First-principles data

| Compound | Space group | Case | Method | Remark | Result |
|---|---|---|---|---|---|
| Sr<sub>6</sub>IrO | #162 | keeping the Ba<sub>6</sub>IrO lattice | r²SCAN | - | elastic constant C11 10.28 GPa; elastic constant C12 2.23 GPa; elastic constant C13 0.64 GPa; elastic constant C33 44.61 GPa; elastic constant C44 1.56 GPa |
| SnC14Si | R3m | - | PET-MAD-S 1.6 (machine-learned potential) | - | elastic constant C11 735.0 GPa; elastic constant C12 123.6 GPa; elastic constant C13 40.66 GPa; elastic constant C33 411.8 GPa; elastic constant C44 -496.6 GPa |
| B2 RhTi | - | - | DFT-LDA | doubtful: the cell is unstable against strain in DFT | elastic constant C11 171.8 GPa; elastic constant C12 249.5 GPa; elastic constant C44 66.36 GPa |
| CsTaF<sub>6</sub> | #166 | - | PET-MAD-S 1.6 (machine-learned potential) | - | elastic constant C11 21.80 GPa; elastic constant C12 8.69 GPa; elastic constant C13 9.63 GPa; elastic constant C33 18.45 GPa; elastic constant C44 5.70 GPa |
| TlVF<sub>6</sub> | #148 | - | SevenNet-0 (machine-learned potential) | doubtful: it relaxed to a cell whose proportions differ from the given one's by over 8% | elastic constant C11 -15.70 GPa; elastic constant C12 14.10 GPa; elastic constant C13 -0.50 GPa; elastic constant C33 -0.06 GPa; elastic constant C44 -33.70 GPa |
| Ga<sub>3</sub>Al<sub>5</sub>N<sub>7</sub>As | #156 | - | PET-MAD-S 1.6 (machine-learned potential) | - | elastic constant C11 289.7 GPa; elastic constant C12 99.79 GPa; elastic constant C13 40.52 GPa; elastic constant C33 131.5 GPa; elastic constant C44 -104.9 GPa |
| CClN | #107 | - | rVV10 | - | elastic constant C11 6.38 GPa; elastic constant C12 8.25 GPa; elastic constant C13 1.46 GPa; elastic constant C33 63.42 GPa; elastic constant C44 -1.43 GPa |
| K<sub>3</sub>O<sub>4</sub>F | #139 | - | SevenNet-0 (machine-learned potential) | - | elastic constant C11 38.04 GPa; elastic constant C12 19.02 GPa; elastic constant C13 6.70 GPa; elastic constant C33 40.49 GPa; elastic constant C44 0.13 GPa |
| TaMoCo | #156 | - | EAM (force field) | - | elastic constant C11 212.3 GPa; elastic constant C12 115.9 GPa; elastic constant C13 76.50 GPa; elastic constant C33 246.7 GPa; elastic constant C44 -9.74 GPa |
| Na<sub>4</sub>SO<sub>5</sub> | #79 | - | MACE-MPA-0 (machine-learned potential) | doubtful: the cell is unstable against strain in DFT | elastic constant C11 31.31 GPa; elastic constant C12 54.09 GPa; elastic constant C13 29.33 GPa; elastic constant C33 78.15 GPa; elastic constant C44 39.54 GPa |
| TlRbLi<sub>2</sub>Te<sub>2</sub> | #99 | - | DFT-LDA | - | elastic constant C11 40.63 GPa; elastic constant C12 7.33 GPa; elastic constant C13 15.24 GPa; elastic constant C33 22.72 GPa; elastic constant C44 -1.41 GPa |
| RuNi<sub>3</sub>Rh<sub>3</sub>Al | #160 | - | SevenNet-0 (machine-learned potential) | - | elastic constant C11 337.5 GPa; elastic constant C12 204.1 GPa; elastic constant C13 147.2 GPa; elastic constant C33 331.6 GPa; elastic constant C44 23.30 GPa |